Computed values

crystal	symmetry	theory	result
FeZr2S4	Cm	r2SCAN	electric field gradient Vzz at Fe -0.43 ×10²¹ V/m²; quadrupole asymmetry parameter for iron 0.88
TbNbO4 (terbium niobate)	C2/c, #15	r2SCAN	electric field gradient Vzz at Nb -10.0 ×10²¹ V/m²; quadrupole asymmetry parameter for niobium 0.46; Nb quadrupolar coupling constant CQ (absolute value) 77.6 MHz; highest ν_NQR(Nb) 12.7 MHz
Ag3CuBa6	P2_1/m, #11	r2SCAN	electric field gradient Vzz at Cu -2.75 ×10²¹ V/m²; quadrupole asymmetry parameter for copper 0.70; Cu quadrupolar coupling constant CQ (absolute value) 14.6 MHz; highest ν_NQR(Cu) 7.90 MHz
CaTiTaP3O12	R3c, #161	r2SCAN+U	electric field gradient Vzz at Ca -4.33 ×10²¹ V/m²; quadrupole asymmetry parameter for calcium 0.00; Ca quadrupolar coupling constant CQ (absolute value) 4.27 MHz; highest ν_NQR(Ca) 0.915 MHz; electric field gradient Vzz at Ti -8.97 ×10²¹ V/m²; quadrupole asymmetry parameter for titanium 0.02
GaCuTi2	P4/mmm, #123	r2SCAN	electric field gradient Vzz at Ti 1.15 ×10²¹ V/m²; quadrupole asymmetry parameter for titanium 0.00; Ti quadrupolar coupling constant CQ (absolute value) 6.85 MHz; highest ν_NQR(Ti) 1.47 MHz; electric field gradient Vzz at Cu -3.38 ×10²¹ V/m²; quadrupole asymmetry parameter for copper 0.00
Zn2IrCa	Cmcm, #63	r2SCAN	electric field gradient Vzz at Ca 3.18 ×10²¹ V/m²; quadrupole asymmetry parameter for calcium 0.94; Ca quadrupolar coupling constant CQ (absolute value) 3.14 MHz; highest ν_NQR(Ca) 0.608 MHz; electric field gradient Vzz at Zn 5.16 ×10²¹ V/m²; quadrupole asymmetry parameter for zinc 0.18
Hf3ZnAl3	C2/m	r2SCAN	electric field gradient Vzz at Zn -4.75 ×10²¹ V/m²; quadrupole asymmetry parameter for zinc 0.34; Zn quadrupolar coupling constant CQ (absolute value) 14.0 MHz; highest ν_NQR(Zn) 4.11 MHz
Ga3CuPd4Y2	P-4m2, #115	r2SCAN	electric field gradient Vzz at Y 3.91 ×10²¹ V/m²; quadrupole asymmetry parameter for yttrium 0.16; electric field gradient Vzz at Cu -1.14 ×10²¹ V/m²; quadrupole asymmetry parameter for copper 0.00; Cu quadrupolar coupling constant CQ (absolute value) 6.05 MHz; highest ν_NQR(Cu) 3.02 MHz
Nb2RuB2	P4/mbm	r2SCAN	electric field gradient Vzz at Nb 3.09 ×10²¹ V/m²; quadrupole asymmetry parameter for niobium 0.65; Nb quadrupolar coupling constant CQ (absolute value) 23.9 MHz; highest ν_NQR(Nb) 3.84 MHz; electric field gradient Vzz at Ru 1.42 ×10²¹ V/m²; quadrupole asymmetry parameter for ruthenium 0.00
SbI3Br2Cl6	P-1, #2	r2SCAN+rVV10	electric field gradient Vzz at Sb 7.62 ×10²¹ V/m²; quadrupole asymmetry parameter for antimony 0.85; Sb quadrupolar coupling constant CQ (absolute value) 100 MHz; highest ν_NQR(Sb) 27.1 MHz; electric field gradient Vzz at Br 86.0 ×10²¹ V/m²; quadrupole asymmetry parameter for bromine 0.06
NaFe2(HPO4)(PO4)	P-1	r2SCAN+U	electric field gradient Vzz at Na -0.51 ×10²¹ V/m²; quadrupole asymmetry parameter for sodium 0.28; Na quadrupolar coupling constant CQ (absolute value) 1.28 MHz; highest ν_NQR(Na) 0.648 MHz; electric field gradient Vzz at H 2.54 ×10²¹ V/m²; quadrupole asymmetry parameter for hydrogen 0.14
NpLi2K2Te4	C2/m, #12	r2SCAN+rVV10	electric field gradient Vzz at K -0.39 ×10²¹ V/m²; quadrupole asymmetry parameter for potassium 0.14; K quadrupolar coupling constant CQ (absolute value) 0.572 MHz; highest ν_NQR(K) 0.287 MHz; electric field gradient Vzz at Li -0.023 ×10²¹ V/m²; quadrupole asymmetry parameter for lithium 0.54
ReLu2B6	Pbam, #55	r2SCAN	electric field gradient Vzz at Re 10.3 ×10²¹ V/m²; quadrupole asymmetry parameter for rhenium 0.04; Re quadrupolar coupling constant CQ (absolute value) 484 MHz; highest ν_NQR(Re) 145 MHz
Ga4Pt2RhSr	R-3m, #166	r2SCAN	electric field gradient Vzz at Sr 1.24 ×10²¹ V/m²; quadrupole asymmetry parameter for strontium 0.00; Sr quadrupolar coupling constant CQ (absolute value) 9.12 MHz; highest ν_NQR(Sr) 1.52 MHz; electric field gradient Vzz at Rh -0.86 ×10²¹ V/m²; quadrupole asymmetry parameter for rhodium 0.00
TlRuBrCl6	P1	r2SCAN+rVV10	electric field gradient Vzz at Tl 4.84 ×10²¹ V/m²; quadrupole asymmetry parameter for thallium 0.52; electric field gradient Vzz at Ru 13.0 ×10²¹ V/m²; quadrupole asymmetry parameter for ruthenium 0.21; Ru quadrupolar coupling constant CQ (absolute value) 145 MHz; highest ν_NQR(Ru) 43.1 MHz
RbFrBr2	R-3m, #166	r2SCAN+rVV10	electric field gradient Vzz at Fr -8.71 ×10²¹ V/m²; quadrupole asymmetry parameter for francium 0.00; electric field gradient Vzz at Rb 1.12 ×10²¹ V/m²; quadrupole asymmetry parameter for rubidium 0.00; Rb quadrupolar coupling constant CQ (absolute value) 3.61 MHz; highest ν_NQR(Rb) 1.81 MHz
Ag2Sr3	P4/mbm, #127	r2SCAN	electric field gradient Vzz at Ag -4.04 ×10²¹ V/m²; quadrupole asymmetry parameter for silver 0.14
η-Al2NiTi3O	-	r2SCAN	electric field gradient Vzz at O -0.64 ×10²¹ V/m²; quadrupole asymmetry parameter for oxygen 0.00; O quadrupolar coupling constant CQ (absolute value) 0.399 MHz; highest ν_NQR(O) 0.120 MHz
LaZnAs2	P4/nmm	r2SCAN	electric field gradient Vzz at La -1.05 ×10²¹ V/m²; quadrupole asymmetry parameter for lanthanum 0.00; La quadrupolar coupling constant CQ (absolute value) 5.24 MHz; highest ν_NQR(La) 1.12 MHz; electric field gradient Vzz at Zn -1.21 ×10²¹ V/m²; quadrupole asymmetry parameter for zinc 0.00
Pd3YO6	Cmmm, #65	r2SCAN	electric field gradient Vzz at Y -8.72 ×10²¹ V/m²; quadrupole asymmetry parameter for yttrium 0.33
OsVTa6	I4/mmm, #139	r2SCAN	electric field gradient Vzz at V -2.17 ×10²¹ V/m²; quadrupole asymmetry parameter for vanadium 0.00; V quadrupolar coupling constant CQ (absolute value) 2.72 MHz; highest ν_NQR(V) 0.584 MHz
Ba4Pt	Pm-3m	r2SCAN	electric field gradient Vzz at Pt 0.00 ×10²¹ V/m²
Ag2Mg3Sc2	C2/m, #12	r2SCAN	electric field gradient Vzz at Sc 1.06 ×10²¹ V/m²; quadrupole asymmetry parameter for scandium 0.51; Sc quadrupolar coupling constant CQ (absolute value) 5.62 MHz; highest ν_NQR(Sc) 1.17 MHz; electric field gradient Vzz at Ag 7.20 ×10²¹ V/m²; quadrupole asymmetry parameter for silver 0.60
Rh4BaSe8	C2/m, #12	r2SCAN	electric field gradient Vzz at Ba -17.4 ×10²¹ V/m²; quadrupole asymmetry parameter for barium 0.78; Ba quadrupolar coupling constant CQ (absolute value) 99.0 MHz; highest ν_NQR(Ba) 54.3 MHz
Br3AsF6	P-1, #2	r2SCAN+rVV10	electric field gradient Vzz at As -2.50 ×10²¹ V/m²; quadrupole asymmetry parameter for arsenic 0.84; As quadrupolar coupling constant CQ (absolute value) 18.8 MHz; highest ν_NQR(As) 10.4 MHz
Be13Sr	Fm-3c, #226	r2SCAN	electric field gradient Vzz at Sr 0.00 ×10²¹ V/m²
In3IrBa	I4mm, #107	r2SCAN	electric field gradient Vzz at Ba 6.97 ×10²¹ V/m²; quadrupole asymmetry parameter for barium 0.00; Ba quadrupolar coupling constant CQ (absolute value) 39.8 MHz; highest ν_NQR(Ba) 19.9 MHz
IrLaSi2	R-3m, #166	r2SCAN	electric field gradient Vzz at La 1.51 ×10²¹ V/m²; quadrupole asymmetry parameter for lanthanum 0.00; La quadrupolar coupling constant CQ (absolute value) 7.54 MHz; highest ν_NQR(La) 1.62 MHz; electric field gradient Vzz at Si 1.45 ×10²¹ V/m²; quadrupole asymmetry parameter for silicon 0.00
HfPd6In5	Cmmm	r2SCAN	electric field gradient Vzz at Hf 4.45 ×10²¹ V/m²; quadrupole asymmetry parameter for hafnium 0.61; Hf quadrupolar coupling constant CQ (absolute value) 363 MHz; highest ν_NQR(Hf) 74.7 MHz
LaNiZnN	P4/nmm	r2SCAN	electric field gradient Vzz at N 0.14 ×10²¹ V/m²; quadrupole asymmetry parameter for nitrogen 0.00; N quadrupolar coupling constant CQ (absolute value) 0.069 MHz; highest ν_NQR(N) 0.052 MHz
AgSr2Si3	Fmmm, #69	r2SCAN	electric field gradient Vzz at Ag 15.8 ×10²¹ V/m²; quadrupole asymmetry parameter for silver 0.05
Li2BiIO6	R-3	r2SCAN	electric field gradient Vzz at Li 0.162 ×10²¹ V/m²; quadrupole asymmetry parameter for lithium 0.00; Li quadrupolar coupling constant CQ (absolute value) 0.156 MHz; highest ν_NQR(Li) 0.078 MHz; electric field gradient Vzz at Bi -16.9 ×10²¹ V/m²; quadrupole asymmetry parameter for bismuth 0.00